Computed values

PBE predicts that K2LiScSb2 in Ibam has a total magnetic moment per atom of 0.00 μB/atom.
r²SCAN+rVV10 predicts that CsRaCl3 in Pnma has a total magnetic moment per atom of 0.00 μB/atom.
r²SCAN+rVV10 predicts that MnVO3(SO4) in P21 (remark: the magnetic order is undecided) has a total magnetic moment per atom of 0.40 μB/atom.
r²SCAN+U gives NbVMoO8 in P1 a total magnetic moment per atom of 0.00 μB/atom.
r2SCAN predicts that RePdPt7Pb in I4/mmm has a total magnetic moment per atom of 0.00 μB/atom.
r2SCAN gives Cs2HgI4 in P2_1/m a total magnetic moment per atom of 0.00 μB/atom.
r²SCAN+D4 gives AgNbSe2 in P6_3mc a total magnetic moment per atom of 0.00 μB/atom.
r2SCAN predicts that Hf5Sn2Te3S9 in Cm has a total magnetic moment per atom of 0.00 μB/atom.